DFT results

compound & symmetry & method & result \\
\hline
YbP5 & P21/m & r2SCAN & elastic constant C$_{44}$ 31.1 GPa; elastic constant C$_{55}$ 39.7 GPa; elastic constant C$_{66}$ 33.6 GPa; elastic constant C$_{15}$ -21.7 GPa; elastic constant C$_{25}$ 1.1 GPa; elastic constant C$_{35}$ -16.3 GPa \\
orthorhombic Zr-V-W compound ZrVW & Imma, no. 74 & r2SCAN & elastic constant C$_{44}$ 57.3 GPa; elastic constant C$_{55}$ 45.4 GPa; elastic constant C$_{66}$ 42.0 GPa \\
monoclinic KCu$_{2}$(SO$_{4}$)$_{2}$(OH)$_{2}$ & C2/m, no. 12 & r2SCAN & elastic constant C$_{11}$ 80.9 GPa; elastic constant C$_{12}$ 28.8 GPa; elastic constant C$_{13}$ 30.1 GPa; elastic constant C$_{22}$ 69.9 GPa; elastic constant C$_{23}$ 28.0 GPa; elastic constant C$_{33}$ 48.8 GPa \\
trigonal ordered ZrNi$_{2}$In$_{0.5}$Al$_{0.5}$ & P$\bar{3}$m1, no. 164 & r2SCAN & elastic constant C$_{11}$ 252 GPa; elastic constant C$_{12}$ 117 GPa; elastic constant C$_{13}$ 107 GPa; elastic constant C$_{33}$ 229 GPa; elastic constant C$_{44}$ 56.7 GPa; elastic constant C$_{14}$ 2.9 GPa \\
RbPO3 & P21/c & r2SCAN & elastic constant C$_{11}$ 44.4 GPa; elastic constant C$_{12}$ 22.9 GPa; elastic constant C$_{13}$ 16.7 GPa; elastic constant C$_{22}$ 74.6 GPa; elastic constant C$_{23}$ 9.8 GPa; elastic constant C$_{33}$ 41.1 GPa \\
orthorhombic Zr-Zn compound ZrZn$_{5}$ & Cmmm, no. 65 & r2SCAN & elastic constant C$_{11}$ 180 GPa; elastic constant C$_{12}$ 85.5 GPa; elastic constant C$_{13}$ 44.8 GPa; elastic constant C$_{22}$ 141 GPa; elastic constant C$_{23}$ 72.1 GPa; elastic constant C$_{33}$ 185 GPa \\
orthorhombic magnesium tin silicide Mg$_{6}$Sn$_{2}$Si & Immm, no. 71 & r2SCAN & elastic constant C$_{44}$ 43.0 GPa; elastic constant C$_{55}$ 36.1 GPa; elastic constant C$_{66}$ 41.3 GPa \\
cubic Cu-Au-Zn-Al compound CuAuZnAl & F$\bar{4}$3m, no. 216 & r2SCAN & elastic constant C$_{11}$ 144 GPa; elastic constant C$_{12}$ 138 GPa; elastic constant C$_{44}$ 76.8 GPa \\
hexagonal sodium manganese telluride Na$_{6}$MnTe$_{4}$ & P6$_{3}$mc, no. 186 & r2SCAN+rVV10 & elastic constant C$_{11}$ 38.3 GPa; elastic constant C$_{12}$ 21.6 GPa; elastic constant C$_{13}$ 14.8 GPa; elastic constant C$_{33}$ 27.8 GPa; elastic constant C$_{44}$ 8.3 GPa \\
monoclinic nickel monogermanide & C2/m, no. 12 & r2SCAN & elastic constant C$_{11}$ 215 GPa; elastic constant C$_{12}$ 103 GPa; elastic constant C$_{13}$ 97.2 GPa; elastic constant C$_{22}$ 278 GPa; elastic constant C$_{23}$ 117 GPa; elastic constant C$_{33}$ 265 GPa \\
monoclinic magnesium nickel germanide Mg$_{2}$Ni$_{2}$Ge$_{3}$ & C2/m, no. 12 & r2SCAN & elastic constant C$_{46}$ 1.8 GPa \\
tetragonal Mg-Nb-Pd compound MgNbPd$_{2}$ & P4/mmm, no. 123 & r2SCAN & elastic constant C$_{11}$ 261 GPa; elastic constant C$_{12}$ 69.0 GPa; elastic constant C$_{13}$ 112 GPa; elastic constant C$_{33}$ 195 GPa; elastic constant C$_{44}$ 90.4 GPa; elastic constant C$_{66}$ 42.8 GPa \\
rhombohedral scandium sesquitelluride & R$\bar{3}$c, no. 167 & r2SCAN+rVV10 & elastic constant C$_{11}$ 82.3 GPa; elastic constant C$_{12}$ 33.7 GPa; elastic constant C$_{13}$ 41.1 GPa; elastic constant C$_{33}$ 90.0 GPa; elastic constant C$_{44}$ 34.1 GPa; elastic constant C$_{14}$ -6.3 GPa \\
rhombohedral lanthanum silver telluride LaAg$_{8}$Te$_{6}$ & R$\bar{3}$, no. 148 & r2SCAN+rVV10 & elastic constant C$_{15}$ -1.2 GPa \\
monoclinic CaAgGe$_{2}$O$_{6}$ & C2/c, no. 15 & r2SCAN & elastic constant C$_{11}$ 101 GPa; elastic constant C$_{12}$ 56.4 GPa; elastic constant C$_{13}$ 39.7 GPa; elastic constant C$_{22}$ 96.1 GPa; elastic constant C$_{23}$ 53.5 GPa; elastic constant C$_{33}$ 198 GPa \\
orthorhombic Y-Mg-Pt compound Y$_{2}$MgPt$_{2}$ & Immm, no. 71 & r2SCAN & elastic constant C$_{11}$ 160 GPa; elastic constant C$_{12}$ 71.4 GPa; elastic constant C$_{13}$ 81.8 GPa; elastic constant C$_{22}$ 188 GPa; elastic constant C$_{23}$ 56.6 GPa; elastic constant C$_{33}$ 160 GPa \\
Ta3Ru5B2 & P4/mbm & r2SCAN & elastic constant C$_{11}$ 510 GPa; elastic constant C$_{12}$ 210 GPa; elastic constant C$_{13}$ 179 GPa; elastic constant C$_{33}$ 594 GPa; elastic constant C$_{44}$ 176 GPa; elastic constant C$_{66}$ 169 GPa \\
monoclinic SnTeSe$_{4}$ & C2/m, no. 12 & r2SCAN+rVV10 & elastic constant C$_{46}$ 0.6 GPa \\
rhombohedral TiSn(BO$_{3}$)$_{2}$ & R$\bar{3}$, no. 148 & r2SCAN & elastic constant C$_{15}$ -11.9 GPa \\
pyroxene LiGe$_{2}$VO$_{6}$ & - & r2SCAN+U & elastic constant C$_{44}$ 57.9 GPa; elastic constant C$_{55}$ 50.0 GPa; elastic constant C$_{66}$ 71.8 GPa; elastic constant C$_{15}$ 5.1 GPa; elastic constant C$_{25}$ 13.5 GPa; elastic constant C$_{35}$ 9.0 GPa \\
cubic cobalt silicide Co$_{3}$Si & Fm$\bar{3}$m, no. 225 & r2SCAN & elastic constant C$_{11}$ 303 GPa; elastic constant C$_{12}$ 187 GPa; elastic constant C$_{44}$ 150 GPa \\
double perovskite Ca$_{2}$ScTaO$_{6}$ & - & r2SCAN & elastic constant C$_{44}$ 106 GPa; elastic constant C$_{55}$ 91.9 GPa; elastic constant C$_{66}$ 101 GPa; elastic constant C$_{15}$ -1.3 GPa; elastic constant C$_{25}$ 3.6 GPa; elastic constant C$_{35}$ -6.7 GPa \\
monoclinic AgMo(SO$_{4}$)$_{2}$ & C2/m, no. 12 & r2SCAN+U & elastic constant C$_{44}$ 24.6 GPa; elastic constant C$_{55}$ 17.3 GPa; elastic constant C$_{66}$ 23.8 GPa; elastic constant C$_{15}$ -13.8 GPa; elastic constant C$_{25}$ -21.2 GPa; elastic constant C$_{35}$ -17.8 GPa \\
monoclinic La$_{4}$SbAs$_{2}$Te & P2/m, no. 10 & r2SCAN+rVV10 & elastic constant C$_{44}$ 54.5 GPa; elastic constant C$_{55}$ 54.8 GPa; elastic constant C$_{66}$ 39.4 GPa; elastic constant C$_{15}$ -21.4 GPa; elastic constant C$_{25}$ 20.9 GPa; elastic constant C$_{35}$ -0.5 GPa \\
orthorhombic copper disulphide & Pnnm, no. 58 & r2SCAN & elastic constant C$_{44}$ 38.1 GPa; elastic constant C$_{55}$ 23.1 GPa; elastic constant C$_{66}$ 58.6 GPa \\
tetragonal silver magnesium aluminum selenide AgMg$_{2}$AlSe$_{4}$ & I$\bar{4}$2m, no. 121 & r2SCAN+rVV10 & elastic constant C$_{11}$ 71.2 GPa; elastic constant C$_{12}$ 49.0 GPa; elastic constant C$_{13}$ 48.8 GPa; elastic constant C$_{33}$ 64.9 GPa; elastic constant C$_{44}$ 24.4 GPa; elastic constant C$_{66}$ 25.1 GPa \\
cubic Zr-Ni-Pd-Zn compound ZrNiPdZn & F$\bar{4}$3m, no. 216 & r2SCAN & elastic constant C$_{11}$ 180 GPa; elastic constant C$_{12}$ 145 GPa; elastic constant C$_{44}$ 40.9 GPa \\
orthorhombic copper nickel telluride CuNiTe$_{3}$ & Cmc2$_{1}$, no. 36 & r2SCAN & elastic constant C$_{11}$ 117 GPa; elastic constant C$_{12}$ 36.2 GPa; elastic constant C$_{13}$ 43.9 GPa; elastic constant C$_{22}$ 110 GPa; elastic constant C$_{23}$ 43.3 GPa; elastic constant C$_{33}$ 99.2 GPa \\
monoclinic calcium bismuth ruthenium oxide CaBi$_{3}$Ru$_{4}$O$_{14}$ & C2, no. 5 & r2SCAN & elastic constant C$_{46}$ 6.1 GPa \\
monoclinic strontium yttrium gold telluride SrYAuTe$_{3}$ & P2$_{1}$/m, no. 11 & r2SCAN+rVV10 & elastic constant C$_{44}$ 17.7 GPa; elastic constant C$_{55}$ 14.5 GPa; elastic constant C$_{66}$ 33.4 GPa; elastic constant C$_{15}$ -5.2 GPa; elastic constant C$_{25}$ -1.5 GPa; elastic constant C$_{35}$ 3.7 GPa \\
MnPtF6 & R-3 & r2SCAN+U & elastic constant C$_{11}$ 48.5 GPa; elastic constant C$_{12}$ 3.8 GPa; elastic constant C$_{13}$ 30.2 GPa; elastic constant C$_{33}$ 74.0 GPa; elastic constant C$_{44}$ 39.0 GPa; elastic constant C$_{14}$ -18.0 GPa \\
orthorhombic CaYO(BO$_{3}$) & Pnma, no. 62 & r2SCAN & elastic constant C$_{44}$ 37.6 GPa; elastic constant C$_{55}$ 86.4 GPa; elastic constant C$_{66}$ 35.5 GPa \\